Simulation summary

- IrO2 [P42/mnm]: rMS-RPBEl density of states within about 0.4 eV of the Fermi level 0.464 states/eV per atom
- tetragonal ErMn2Si2 [No. 139], substitutional hafnium on the erbium site, 1/5 substitution: PBEsol density of states within about 0.4 eV of the Fermi level 1.298 states/eV per atom, spin polarisation near the Fermi level -56.26 %, net spin moment of the cell 27.97 μB, largest spin moment on one atom 2.596 μB
- orthorhombic LaGa4Al [No. 63]: LDA density of states within about 0.4 eV of the Fermi level 0.433 states/eV per atom
- orthorhombic SrCu2O3 [No. 59], substitutional barium on the strontium site, 1/8 substitution: PBEsol density of states within about 0.4 eV of the Fermi level 0.299 states/eV per atom
- Au2Cu2SnBi [I4mm], Ag substituting for Au (next to 1 Au, 4 Bi, 4 Cu and 1 Sn), 1 in 10: r2SCAN density of states within about 0.4 eV of the Fermi level 0.335 states/eV per atom
- rhombohedral CeLaO2 [No. 166], substitutional strontium on the lanthanum site, 1/7 substitution: r2SCAN density of states within about 0.4 eV of the Fermi level 1.107 states/eV per atom
- trigonal La3FeAl3Si2 [No. 157], substitutional germanium on the silicon site, 1/6 substitution: PBEsol density of states within about 0.4 eV of the Fermi level 0.592 states/eV per atom
- tetragonal BaPt2P [No. 141], substitutional tellurium on the phosphorus site, 1/8 substitution: PBEsol density of states within about 0.4 eV of the Fermi level 0.325 states/eV per atom
- tetragonal CaTi2Ir3 [No. 123], neutral native iridium interstitial, 54 atoms per supercell: rMS-RPBEl (remark: doubtful) density of states within about 0.4 eV of the Fermi level 0.530 states/eV per atom
- monoclinic MgLa2MoO6 [No. 12]: PBEsol density of states within about 0.4 eV of the Fermi level 0.337 states/eV per atom, spin polarisation near the Fermi level 93.56 %, largest spin moment on one atom 1.093 μB
- hexagonal Ni6In2SnSb [No. 187]: LDA density of states within about 0.4 eV of the Fermi level 0.655 states/eV per atom
- rhombohedral Co3GaN [No. 166]: PBEsol density of states within about 0.4 eV of the Fermi level 0.770 states/eV per atom, spin polarisation near the Fermi level -25.48 %, largest spin moment on one atom 0.786 μB
- orthorhombic Zr3AlC [No. 63]: HSE06 density of states within about 0.4 eV of the Fermi level 0.499 states/eV per atom
- Z phase (NbCrN), neutral native nitrogen interstitial, 24 atoms per supercell: PBEsol density of states within about 0.4 eV of the Fermi level 0.449 states/eV per atom
- tetragonal Sr2MgAg [No. 123], substitutional tin on the magnesium site, 1/8 substitution: TM density of states within about 0.4 eV of the Fermi level 0.783 states/eV per atom
- hexagonal Ni5Si3 [No. 193], substitutional vanadium on the nickel site (8-fold site), 1/20 substitution: PBEsol density of states within about 0.4 eV of the Fermi level 0.397 states/eV per atom
- cubic perovskite BaNbO3 [No. 221], substitutional zirconium on the niobium site, with 14.3% zirconium: HSE06 density of states within about 0.4 eV of the Fermi level 0.194 states/eV per atom
- tetragonal Mg2Sc2Ir4B [No. 139], substitutional aluminum on the magnesium site, 1/8 substitution: PBEsol density of states within about 0.4 eV of the Fermi level 0.303 states/eV per atom
- hexagonal HfNbN2 [No. 187], substitutional bismuth on the niobium site (site 1 of 2), 1/12 substitution: HSE06 density of states within about 0.4 eV of the Fermi level 0.224 states/eV per atom
- hexagonal Mo2AlN [No. 194]: rSCAN density of states within about 0.4 eV of the Fermi level 0.600 states/eV per atom
- orthorhombic Mo3ReS6Te2 [No. 25], neutral native tellurium interstitial, 24 atoms per supercell: GAM density of states within about 0.4 eV of the Fermi level 0.228 states/eV per atom
- rhombohedral HfW2C2 [No. 166]: HSE06 density of states within about 0.4 eV of the Fermi level 0.352 states/eV per atom
- orthorhombic Fe3Ir13 [No. 38]: HSE06 density of states within about 0.4 eV of the Fermi level 0.593 states/eV per atom, spin polarisation near the Fermi level -1.25 %, largest spin moment on one atom 3.624 μB
- rock-salt ScSe, substitutional vanadium on the scandium site, 1/16 substitution: r2SCAN+rVV10 density of states within about 0.4 eV of the Fermi level 0.589 states/eV per atom, spin polarisation near the Fermi level 2.88 %, net spin moment of the cell 2.867 μB, largest spin moment on one atom 2.614 μB